First-principles data

We ran RPBE on a single Mo adatom at an Cu-substituted close-packed step of Mo(110), with every second edge atom replaced by Cu (remark: the adatom is metastable, as it's lower once it enters or rearranges the surface; the added element's arrangement is assumed) and found that its step-foot site energy referenced to the terrace is -0.552 eV.
When the elementary step Al(CH3)3* + TaCl5* → Al(CH3)3Cl* + TaCl4* on Al-terminated Al3Ta(110) is calculated with rev-vdW-DF2 (remark: further bonds break past the saddle), the stretched Ta-Cl bond length in the TS geometry (bond breaking) is 3.25 Å, the aluminum-chlorine distance in the activated complex (bond being formed) is 3.15 Å, the magnitude of the TS imaginary frequency with the slab atoms held fixed is 55 cm⁻¹, the total net Bader charge of the adsorbed species in the TS geometry is -3.00 e and the ZPE correction to Ea,fwd is 0.01 eV.
When gas-phase RhO(OH)2 fragmentation yielding RhO(OH) and OH is calculated with PBE0-D3(BJ)//ωB97X-D3(BJ) (remark: not checked against measurements), the energy required to break the bond at T = 0 K is 2.99 eV.
When Rh3Bi2S2 (C2/m) (r2SCAN structure, axes c < b < a) is calculated with r2SCAN, the ρ×λ figure of merit (constant mean free path, from the isotropic average of the conductivity tensor) is 34.2 ×10⁻¹⁶ Ω m².
We ran LDA + Kubo-Greenwood on PBEsol geometries on randomly distributed C vacancies in TaC (Fm-3m, No. 225) (concentration 12% on the carbon sublattice, 5.8 per 100 sites overall, frozen ions, orientationally averaged) (remark: not checked against measurements) and found that its residual (zero-temperature) resistivity is 79.8 uOhm cm and its ratio of residual resistivity ρ0 to defect content is 14 μΩ cm per % of sites.
When an N atom (in C9H23HfN3; bonded to 2 C and Hf; accepting an H bond from O; one of 2 alike) of the adsorbed product of the step O-Hf(NEtMe)3* + H → O-Hf(NEtMe)2(NMeCHMe)* + H2 (earlier: Hf(NEtMe)4 binds at O-H and loses NEtMe as HNEtMe) on SiO2(101) (α-cristobalite, single SiOH: 4.9 nm⁻²) (coverage 0.61 × 10¹⁴ cm⁻²) is calculated with HSE06 ΔSCF on r2SCAN+rVV10 geometries (remark: not checked against measurements; the product may have lower forms), the N 1s binding energy shift vs. N bound to 2 C and Hf in gaseous TEMAH is 0.31 eV.
We ran PBEsol on r2SCAN+rVV10 geometries on La_Hf at the 180° domain wall on (010) in polar orthorhombic HfO2 (space group Pca2_1) (DW type: locally Pbca with tetragonal pattern inverted and no polar-layer offset, charge: -1, defect position in nonpolar parent cell: (0, 0, 0), DW area per defect: 53 Å², DW motion: O through the cation plane) (remark: not checked against measurements) and found that its pristine-wall migration barrier for the same area of wall is 0.806 eV.
When an O atom (bonded to 2 In and 2 Zn; 3.21 Å from the defect) (the lower in shift of 2 such) at an O vacancy holding one H (charge -1; as H on metal; the missing O was bonded to 4 In; nearest metals In at 1.9 Å, In at 2.2 Å, In at 2.3 Å, In at 2.7 Å and Zn at 2.9 Å) in amorphous oxide of In and Zn in the atomic ratio 1:2 is calculated with r2SCAN (remark: not checked against measurements; a learned potential made the glass; it may ionize in a larger cell; metals trap two of the electrons, and in HSE06 such forms are almost never as stable as charge +1; without the cell's charged background, about 0.2 eV higher per unit of positive charge; with the core hole its sign may differ), the initial-state O 1s core-level binding energy shift relative to the O average in the defect-free film is -0.41 eV and the initial-state chemical shift of the O 1s XPS binding energy from the same atom's defect-free value is -0.15 eV.